PET-OMat-S (machine-learned potential) gives a neutral Cd-site vacancy (VCd) (site 2 of 4) in Cd<sub>4</sub>HgSSe<sub>4</sub> (Imm2, no. 44) (30-atom cell, from the pure elements) an E<sub>f</sub> of 3.35 eV.

r²SCAN+rVV10 gives neutral antisite Sn on the Br sublattice (SnBr) in La<sub>5</sub>Sn<sub>3</sub>Br (P6<sub>3</sub>/mcm, no. 193) (36-atom cell) an electronic density of states near the Fermi level (within about 0.4 eV) of 0.783 states/eV per atom.

PBEsol predicts that a neutral In vacancy (site 2 of 2) in ScIn2N3 (P3m1) (24-atom cell) (remark: doubtful: the cell isn't fully relaxed) has a total spin moment m<sub>s</sub> of the cell of 2.996 μ_B and a maximum local spin moment of 0.487 μ_B.

r2SCAN gives the (110) Zr<sub>3</sub>AuC surface (Cmcm, no. 63) (12.9 Å film) a specific surface energy of 2.06 J m⁻².

HISS gives Nb<sub>6</sub>AlGa (Pm-3, no. 200) an electronic density of states near the Fermi level (within about 0.4 eV) of 0.903 states/eV per atom and an alloy formation enthalpy from the Pm-3n parent compounds Nb<sub>3</sub>Al and Nb<sub>3</sub>Ga of -6.048 meV/atom.

HSE06+D3 predicts that a freestanding sheet of MgS<sub>2</sub>C<sub>2</sub>O<sub>6</sub>F<sub>6</sub> (R-3, no. 148) (1 layer) has a calculated lowest direct band-gap energy E<sub>dir</sub> of 8.925 eV.

DD-r²SCANH gives As at the Ge position (AsGe) in Ge<sub>2</sub>N<sub>2</sub>O (Cm, no. 8) (1 in 12) a calculated ε(lowest unoccupied) − ε(highest occupied) of 2.753 eV, a total spin moment m<sub>s</sub> of the cell of 1 μ_B and a maximum local spin moment of 0.249 μ_B.

HISS gives Ti<sub>8</sub>Al<sub>7</sub>Ge (Fmmm, no. 69) (middle pair) (remark: doubtful: it includes the strain energy of another functional's geometry) an energy change ΔE on forming the pair from isolated defects of 0.048 eV.